| formula | symmetry | functional | modulus of rigidity [GPa] | Young's modulus (Y) [GPa] | Poisson ratio | crystal density [g/cm³] | bulk modulus of elasticity [GPa] | universal elastic anisotropy (AU) |
|---|---|---|---|---|---|---|---|---|
| AgMgSr2 | Amm2 | r2SCAN | 9.4 | 24.8 | 0.32 | 3.59 | 23.0 | 0.93 |
| ZrHSeI | R3m | r2SCAN+rVV10 | 26.1 | 64.9 | 0.24 | 5.94 | 34.6 | 4.3 |
| TbCsS2 | R-3m | r2SCAN+rVV10 | 28.8 | 72.0 | 0.25 | 5.13 | 47.7 | 0.65 |
| IrTiCa | P4/nmm | r2SCAN | 15.3 | 42.8 | 0.40 | 7.01 | 63.1 | 2.3 |
| RhCaTeO6 | P312 | r2SCAN | 55.3 | 142 | 0.29 | 5.22 | 100 | 0.74 |
| Ag2CaSe2 | P-3m1 | r2SCAN | 24.0 | 63.1 | 0.32 | 5.94 | 57.0 | 0.28 |
| CaCu5-type Fe5Y | - | r2SCAN | 60.2 | 155 | 0.28 | 6.82 | 118 | 0.15 |
| ZnCa2SbP | P21/m | r2SCAN+rVV10 | 22.1 | 56.3 | 0.27 | 3.77 | 38.7 | 1.9 |